Computed values

We ran optB88-vdW//rev-vdW-DF2 on the bond-breaking step RhCl3* → RhCl2* + Cl* on oxygen-precovered rhodium (111), 9.9 O nm⁻² (lateral cell area: 1.01 nm²) (remark: the same calculation in rev-vdW-DF2 missed its lab check on clean surfaces' barriers; the layer rearranges into a higher form than its reference, and a lower one may exist; the search may have missed a lower arrangement of the layer; the clean surface's value is doubtful) and found that its ΔETS relative to the clean surface (gas-phase reference for both) is 2.71 eV.